Computed values

## Sr-Mg-In compound Sr2Mg5In5 (space group Pmmm, #47)
r²SCAN results
g(EF): 0.38 per eV per atom

## ScPTe (space group Pnma)
r²SCAN results
g(EF): 0.052 per eV per atom

## Mn4Co3Pt (space group Pmmm)
r²SCAN results
g(EF): 0.73 per eV per atom

## ZrCuSi (zirconium copper silicide) (space group Pnma, #62)
r²SCAN results
g(EF): 0.39 per eV per atom